Al1 Ga2 In1 Se6 [No. 8] by PBE → heat of formation -0.54 eV/atom
CuAu-ordered Ga2AsSb [P-4m2] by PBE → heat of formation -0.23 eV/atom
Bi2 Na1 Sb2 Sc1 [No. 6] by PET-OMat-S (machine-learned potential) → heat of formation -0.29 eV/atom
cubic perovskite MgSnO3 by MACE-MPA-0 (machine-learned potential) → heat of formation -1.62 eV/atom
C1 Hf2 N2 Zr1 [No. 5], C2-type ordering by PBEsol (remark: doubtful: it includes the strain energy of another functional's geometry) → heat of formation -1.84 eV/atom
Ba2Fe4P3Br3 [Amm2] by PBEsol → heat of formation -0.66 eV/atom
C1 Ge3 Si3 Sn1 [No. 38] by PBEsol → heat of formation 0.37 eV/atom
Ge3 Se4 Sn1 [No. 12] by PET-MAD-S 1.6 (machine-learned potential) → heat of formation -0.20 eV/atom
Cl8 Hf1 Ti1 [No. 3] by LDA (remark: doubtful: it includes the strain energy of another functional's geometry) → heat of formation -1.90 eV/atom
KFe2P2 [I4/mmm] by PBEsol → heat of formation -0.57 eV/atom
C4 Hf1 Si3 [No. 156] by PET-MAD-S 1.6 (machine-learned potential) → heat of formation -0.23 eV/atom
Mg3 O1 Sn1 [No. 221] by MACE-MPA-0 (machine-learned potential) → heat of formation -1.13 eV/atom
LN-type ZnSnO3 by PBE+D3(BJ) (remark: doubtful: it includes the strain energy of another functional's geometry) → heat of formation -1.60 eV/atom
Ge1 Hf1 O8 Si2 [No. 5] by PBE (remark: doubtful: it includes the strain energy of another functional's geometry) → heat of formation -2.56 eV/atom
H1 Na1 O5 Ti2 [No. 8] by r²SCAN+D3(BJ) → heat of formation -2.64 eV/atom
N2 Ru1 W1 [No. 156] by PET-MAD-S 1.6 (machine-learned potential) → heat of formation 0.07 eV/atom
Sc4GaN5 [Immm] by PBEsol → heat of formation -1.65 eV/atom
Ni1 Pd1 Ru2 Si2 [No. 187] by MACE-MPA-0 (machine-learned potential) → heat of formation -0.31 eV/atom
Hf1 Se2 Te2 Zr1 [No. 10] by r2SCAN → heat of formation -1.29 eV/atom
Mo2 N3 Ti1 [No. 187] by r2SCAN → heat of formation -0.89 eV/atom
LaNi4Au [P-6m2] by optB88-vdW (remark: doubtful: it includes the strain energy of another functional's geometry) → heat of formation -0.33 eV/atom
Bi2 Se1 Te2, 2D sheet by PET-OMAD-S (machine-learned potential) → heat of formation -0.28 eV/atom
1T-LiTiS2 by PBEsol → heat of formation -1.51 eV/atom
Au2 Cu1 In1 [No. 47] by PET-OMat-S (machine-learned potential) → heat of formation -0.09 eV/atom
Ba1 O6 Sr1 Zr2 [No. 38] by r2SCAN → heat of formation -3.57 eV/atom
Ge3 Si5 [No. 215] by PBE → heat of formation 0.03 eV/atom
Al2 As2 La1 Na1 [No. 6] by PBE → heat of formation -0.48 eV/atom
Ca1 O6 Ti2 Zr1 [No. 225] by SevenNet-l3i5 (machine-learned potential) → heat of formation -2.69 eV/atom
Ge1 O8 Zr3 [No. 121] by MACE-MPA-0 (machine-learned potential) → heat of formation -3.10 eV/atom
Hf1 N2 V1 [No. 187] by PET-OMat-S (machine-learned potential) → heat of formation -1.32 eV/atom
Re1 S1 Te1 [No. 187] by LDA (remark: doubtful: it includes the strain energy of another functional's geometry) → heat of formation -0.10 eV/atom
Cd1 S1 Te4 Zn4 [No. 44] by PBEsol → heat of formation -0.33 eV/atom